{"compound": "CrRu3", "space_group": "Imm2", "method": "r²SCAN", "lattice constant a [Å]": 2.682, "lattice constant b [Å]": 8.432, "lattice constant c [Å]": 4.623, "density [g/cm³]": 11.28, "mean distance to the nearest neighbour [Å]": 2.594}
{"compound": "Hg3Zn3S4Se2", "space_group": "P3m1", "method": "r²SCAN", "formation energy [eV/atom]": -0.5}
{"compound": "Ag5Pd5Sn2", "space_group": "Pmmm", "method": "rSCAN", "calculated band gap [eV]": 0.0}
{"compound": "Cd3P2O8", "space_group": "P-1", "method": "PBEsol", "hole mass (harmonic mean over directions) [m_e]": 1.556, "shear modulus (Hill average) [GPa]": 22.03, "Young's modulus (Hill average) [GPa]": 59.73, "Poisson's ratio (Hill average)": 0.356, "longitudinal speed of sound in a polycrystal [km/s]": 4.394}
{"compound": "PbFBr", "system": "2D form", "method": "evGW0@r2SCAN", "calculated band gap [eV]": 5.3}
{"compound": "C10H10Cl2CdN6O2", "space_group": "P-1", "method": "M11", "calculated band gap [eV]": 8.9}
{"compound": "TbPdAl5", "space_group": "P4/mmm", "method": "PBEsol", "density [g/cm³]": 5.330, "mean distance to the nearest neighbour [Å]": 2.662, "lattice constant a [Å]": 4.273, "lattice constant c [Å]": 6.828, "mean distance from the Tb site to its 12 nearest neighbours [Å]": 2.969}
{"compound": "Be3HgSe4", "space_group": "P-43m", "method": "PBE0", "volume [Å³/atom]": 20}